First-principles data

## α-cristobalite SiO2(101) with 4.9 single silanols per nm², reaction Hf-O-H* + ZrCl4 → Hf-O-ZrCl3* + HCl (next cycle's ligand exchange; following O-H* + HfCl4 → O-HfCl3* + HCl and then O-HfCl3* + H2O → O-HfCl2(OH)* + HCl and then O-HfCl2(OH)* + H2O → O-HfCl(OH)2* + HCl and then O-HfCl(OH)2* + H2O → O-Hf(OH)3* + HCl; the grafted Hf is bonded to one O and one OH of the surface), 1.63 nm² cell
r2SCAN+rVV10 results
remark: not checked against measurements
precursor-state adsorption energy before reaction (negative = bound): -1.97 eV

## H/Si(100)-(2×1) with one H at each end of every dimer, reaction Si-H* + Ga(NMe2)3 → Si-Ga(NMe2)2* + HNMe2 (ligand exchange on a hydrogen-ended surface), 1.18 nm² cell
rev-vdW-DF2//r2SCAN+rVV10 results
remark: not checked against measurements
energy of adsorption of the unreacted species (exothermic taken as negative): -0.68 eV
reaction energy from separated reactants to separated products: -0.75 eV
relative energy of the adsorbed product state before desorption (separated reactants = 0): -1.62 eV
energy cost of releasing the product molecule from the surface into the gas phase: 0.87 eV

## H-terminated Ge(111) with one H per top-layer Ge atom, reaction Ge-H* + InMe3 → Ge-InMe2* + CH4 (ligand exchange on a hydrogen-ended surface), 1.25 nm² cell
rev-vdW-DF2//r2SCAN+rVV10 results
remark: not checked against measurements
precursor-state adsorption energy before reaction (negative = bound): -0.40 eV
reaction energy from separated reactants to separated products: -1.43 eV
energy change from separated reactants to products still adsorbed on the surface: -1.57 eV
E_des (product): 0.14 eV

## β-ZrF4(100) slab, ligand transfer F* + SiBr4 → Br* + SiFBr3, which hands Br to a top Zr atom (originally bonded to 6 F), 1.54 nm² cell
HSE06-D3(BJ)//r2SCAN+rVV10 results
remark: not checked against measurements
adsorption energy of the unreacted molecule (negative = exothermic): -0.61 eV
reaction energy with products still adsorbed, relative to the separated reactants: -0.69 eV
E_rxn for the most stable form of the surface found, isolated reactants to isolated products: -0.27 eV

## clean GaAs(110), strained by −3.0% in its plane, reaction PH3(g) → PH2* + H* (dissociative adsorption; PH2 goes to the Ga atom and H to the As atom) at two bonded surface atoms (bare Ga and bare As), 1.27 nm² cell
rev-vdW-DF2//r2SCAN+rVV10 results
remark: not checked against measurements
precursor-state adsorption energy before reaction (negative = bound): -0.63 eV
energy of reaction, from isolated reactants to product: -0.31 eV

## a-Si3N4 with coverages of 4.3 nm⁻² for F and 4.3 nm⁻² for NH, etch step (*N)3SiF + H(g) → (*N)2SiF• + *NH (H• breaking the Si-N back bond, from the N side), at a site with one Si that starts bonded to F at 1.58, N at 1.73, N at 1.77 and N at 1.80 Å, whose 1.73 Å bond breaks, 1.16 nm² cell
HSE06-D3(BJ)//r2SCAN+rVV10 results
remark: not checked against measurements; one patch of a glass that a learned potential made; one site of one small amorphous model; the surface is metastable, as it has a lower form
adsorption energy of the pre-reaction complex (negative if exothermic): 0.03 eV
relative energy of the product at the best site found (separated reactants as zero): -0.97 eV

## hydroxylated α-phase Al2O3(0001) at 15.3 bridging OH per nm², reaction O-H* + SiMe4 → O-SiMe3* + CH4 (first ligand exchange), 1.37 nm² cell
r2SCAN+rVV10 results
remark: not checked against measurements
energy of adsorption of the unreacted species (exothermic taken as negative): -0.44 eV
reaction energy from separated reactants to separated products: 0.43 eV
ΔE_rxn (separated reactants → separated products, best site found): -1.20 eV
relative energy of the adsorbed product state before desorption (separated reactants = 0): 0.20 eV
energy cost of releasing the product molecule from the surface into the gas phase: 0.24 eV

## clean (110)-oriented InAs surface, reaction PH3(g) → PH2* + H* (dissociative adsorption; PH2 goes to the In atom and H to the As atom) at two bonded surface atoms (bare In and bare As), 1.57 nm² cell
RPBE//r2SCAN+rVV10 results
remark: not checked against measurements
precursor-state adsorption energy before reaction (negative = bound): -0.15 eV
energy of reaction, from isolated reactants to product: 0.05 eV

## (100)-oriented LiF surface, ligand transfer F* + SiHCl3 → Cl* + SiHFCl2, which hands Cl to a top Li atom (originally bonded to 5 F), 1.18 nm² cell
r2SCAN+rVV10 results
remark: not checked against measurements
adsorption energy of the unreacted molecule (negative = exothermic): -0.38 eV
reaction energy from the separated reactants to the separated products: -0.22 eV
reaction energy with products still adsorbed, relative to the separated reactants: -0.66 eV
reaction energy of the product desorption step: 0.44 eV

## fluorinated anatase-phase TiO2(001) with 4.7 nm⁻² of terminal F, etch step HBr(g) → Br (on 1 Ti) + H (on 1 O), with the surface's Ti-F formed (HBr splitting its H-Br bond, starting over Ti and O), 1.28 nm² cell
rev-vdW-DF2//r2SCAN+rVV10 results
remark: not checked against measurements
adsorption energy of the unreacted molecule (negative = exothermic): -0.23 eV
reaction energy referenced to the separated reactants: -0.62 eV

## fluorinated monoclinic HfO2(-111), with 18.3 F per nm², ligand transfer F* + PCl3 → Cl* + PFCl2, which hands Cl to a top Hf atom (originally bonded to 5 F and 3 O), 1.31 nm² cell
RPBE//r2SCAN+rVV10 results
remark: not checked against measurements; the starting site has a lower form; the surface is metastable, as it has a lower form
adsorption energy of the unreacted molecule (negative = exothermic): 0.61 eV
reaction energy with products still adsorbed, relative to the separated reactants: 1.51 eV
E_rxn for the most stable form of the surface found, isolated reactants to isolated products: 0.33 eV

## otherwise H-terminated 4H-SiC(0001) with bilayer steps, reaction GeH4(g) → GeH3* + H* (dissociative adsorption) at two neighbouring atoms of a step's edge (bare C and bare C), 2.62 nm² cell
HSE06-D3(BJ)//r2SCAN+rVV10 results
remark: not checked against measurements
precursor-state adsorption energy before reaction (negative = bound): -0.33 eV
energy of reaction, from isolated reactants to product: -4.02 eV

## Si0.5Ge0.5 (001) 2x1, clean, fully strained to Si, in-plane strain −2.0%, reaction SiH3CH3(g) → SiH2CH3* + H* (dissociative adsorption; SiH2CH3 goes to the Ge atom and H to the Si atom) at the two atoms of one dimer (bare Si and bare Ge), 2.36 nm² cell
RPBE//r2SCAN+rVV10 results
remark: not checked against measurements; one random arrangement of the alloy
precursor-state adsorption energy before reaction (negative = bound): 0.10 eV
energy of reaction, from isolated reactants to product: -1.13 eV

## adsorbate-free InP(110), reaction Bi(CH3)3(g) → Bi(CH3)2* + CH3* (dissociative adsorption; Bi(CH3)2 goes to the P atom and CH3 to the In atom) at two bonded surface atoms (bare In and bare P), 1.47 nm² cell
RPBE//r2SCAN+rVV10 results
remark: not checked against measurements
energy of adsorption of the unreacted species (exothermic taken as negative): 0.01 eV
reaction energy ΔEr with respect to the isolated reactants: -0.33 eV

## clean (110) face of GeO2 in the tetragonal rutile structure, etch step *GeBr2 + HBr(g) → *GeBr2-Br + H (on 1 O) (HBr splitting its H-Br bond; once the site has reacted with 2 HBr), 1.07 nm² cell
rev-vdW-DF2//r2SCAN+rVV10 results
remark: not checked against measurements; sensitive to the slab's thickness
adsorption energy of the pre-reaction complex (negative if exothermic): -0.49 eV